Calculated properties

When the reaction O-H* + SiPh(OMe)3 → O-Si(OMe)3* + C6H6 (first ligand exchange) on silanol-terminated SiO₂(101) in the α-cristobalite structure, α_OH = 4.9 OH/nm² (single silanols only) (1.63 nm² cell) is calculated with r2SCAN+rVV10, the Bader charge of the reacting O atom at the transition state is -1.54 e, the Bader charge of the reacting H atom at the transition state is 0.43 e, the Bader charge of the reacting Si atom at the transition state is 3.25 e and the Bader charge of the reacting C atom at the transition state is -0.66 e.
We ran r2SCAN+rVV10 on the etch step *AlCl + *OH + HF(g) + HF(g) → *AlCl-F + HF(g) + H2O(g) (HF turning OH into H2O, with a second HF as the proton's relay) on chlorinated (0001) surface of α-Al₂O₃ bearing 5.1 terminal chlorine atoms and 5.1 bridging OH groups per square nanometer (1.37 nm² cell) (remark: charges from the smooth valence density) and found that its Bader charge of the reacting O atom at the transition state is -1.48 e.
We ran r2SCAN+rVV10 on the reaction [C2H3O2]* + Mo(cht)(CO)3 → [C2H3O2]Mo(cht)(CO)2* + CO (Mo(cht)(CO)3 = tricarbonyl(cycloheptatriene)molybdenum) at a full inhibitor layer of acetic acid (bound by AcOH → C2H3O2* + ½ H2; 7.4 per nm²) on bare tungsten(110) (1.48 nm² cell) (remark: an unconfirmed saddle) and found that its Bader charge of the reacting O atom at the transition state is -1.26 e, its Bader charge of the reacting Mo atom at the transition state is 1.40 e and its Bader charge of the reacting C atom at the transition state is 1.07 e.
We ran r2SCAN+rVV10 on the reaction O-H* + HfCp2Me2 → O-Hf(C5H5)2Me* + CH4 (first ligand exchange) on hydroxylated monoclinic HfO₂(1̄11) surface with terminal and bridging OH densities of 2.3 and 2.3 nm⁻², respectively (1.31 nm² cell) and found that its Bader charge of the reacting O atom at the transition state is -1.31 e, its Bader charge of the reacting H atom at the transition state is 0.49 e, its Bader charge of the reacting Hf atom at the transition state is 2.24 e and its Bader charge of the reacting C atom at the transition state is -0.45 e.
We ran r2SCAN+rVV10 on the reaction H2O → OH* + H* (dissociative adsorption) on adsorbate-free Ru(0001) (1.01 nm² cell) and found that its Bader charge of the reacting O atom at the transition state is -1.04 e and its Bader charge of the reacting H atom at the transition state is 0.09 e.
When the reaction O-[C3H9Si]* + Ru(EtCp)2 → O-Ru(EtCp)* + [C3H9Si]EtCp (Ru(EtCp)2 = bis(ethylcyclopentadienyl)ruthenium) at a full inhibitor layer of (dimethylamino)trimethylsilane (bound by SiMe3(NMe2) + H* → SiC3H9* + C2H7N; 3.4 per nm²) on OH-terminated amorphous TiO₂ (4.1 OH nm⁻²) (1.46 nm² cell) is calculated with r2SCAN+rVV10 (remark: one patch of a glass that a learned potential made), the Bader charge of the reacting O atom at the transition state is -1.21 e, the Bader charge of the reacting Si atom at the transition state is 2.90 e, the Bader charge of the reacting Ru atom at the transition state is 0.84 e and the Bader charge of the reacting C atom at the transition state is -0.48 e.
We ran r2SCAN+rVV10 on the reaction O-H* + ZrCp(NMe2)3 → O-Zr(C5H5)(NMe2)2* + HNMe2 (first ligand exchange) on hydroxylated hexagonal-phase La₂O₃ (0001) (OH coverage = 10.0 nm⁻²) (1.20 nm² cell) and found that its Bader charge of the reacting O atom at the transition state is -1.36 e, its Bader charge of the reacting H atom at the transition state is 0.54 e, its Bader charge of the reacting Zr atom at the transition state is 2.37 e and its Bader charge of the reacting N atom at the transition state is -1.22 e.
We ran r2SCAN+rVV10 on the reaction O-H* + SiMe3(NMe2) → O-SiMe3* + HNMe2 (first ligand exchange) on OH/H-terminated AlN(101̄0), with one OH per surface Al and one H per surface N (0.93 nm² cell) and found that its Bader charge of the reacting O atom at the transition state is -1.58 e, its Bader charge of the reacting H atom at the transition state is 0.51 e, its Bader charge of the reacting Si atom at the transition state is 2.97 e and its Bader charge of the reacting N atom at the transition state is -1.36 e.
We ran r2SCAN+rVV10 on the reaction O-H* + Ru(EtCp)(NC4H4) → O-Ru(EtCp)* + pyrrole (Ru(EtCp)(NC4H4) = (ethylcyclopentadienyl)(pyrrolyl)ruthenium) on Cu₂O(100) with 5.6 bridging OH/nm² (model of native copper oxide) (1.43 nm² cell) and found that its Bader charge of the reacting O atom at the transition state is -1.14 e, its Bader charge of the reacting H atom at the transition state is 0.52 e, its Bader charge of the reacting Ru atom at the transition state is 0.78 e and its Bader charge of the reacting N atom at the transition state is -1.19 e.